Simulation summary

At the DFT (r2SCAN) level, the O 1s core level of orthorhombic SrZnO2 (Pnma) (reference: IrO2, in space group 136) shows an EB referred to the valence-band maximum (VBM) of 528.24 eV, a core-level shift of -1.76 eV, an initial-state core-level shift of -3.25 eV and a core-level shift due to final-state effects of 1.49 eV.
At the hybrid DFT (HSE06) level, the Ge 3d5/2 core level of tetragonal GeS2 (I-42d) shows an EB referred to the valence-band maximum (VBM) of 29.13 eV.
At the r2SCAN+U level, the W 4f7/2 core level of In2WO4 (P-3m1) shows an EB referred to the valence-band maximum (VBM) of 34.36 eV.
According to DFT (r2SCAN), the Te 3d core level of HgCdTe2 (P-4m2) (reference: NiTe2, in space group 164) has an EB referred to the valence-band maximum (VBM) of 572.18 eV, a core-level shift of -0.44 eV, an initial-state core-level shift of -1.11 eV and a core-level shift due to final-state effects of 0.67 eV.
At the DFT (r2SCAN) level, the Ti 2p core level of cubic Ba2ZrTiO6 (Fm-3m) (reference: titanium, in space group 194) shows an EB referred to the valence-band maximum (VBM) of 455.47 eV, a core-level shift of 1.67 eV, an initial-state core-level shift of -0.09 eV and a core-level shift due to final-state effects of 1.77 eV.
According to hybrid DFT (HSE06), the Ni 2p3/2 core level of orthorhombic Ta2Ni3S8 (Pbam) has an EB referred to the valence-band maximum (VBM) of 851.09 eV.
According to DFT (r2SCAN), the O 1s core level of monoclinic CaV2O6 (C2/m) (reference: IrO2, in space group 136) has an EB referred to the valence-band maximum (VBM) of 527.82 eV, a core-level shift of -2.18 eV, an initial-state core-level shift of -3.47 eV and a core-level shift due to final-state effects of 1.29 eV.
According to hybrid DFT (HSE06), the Mg 2p3/2 core level of LiNbO3-type MgTiO3 (R3c) has an EB referred to the valence-band maximum (VBM) of 46.35 eV.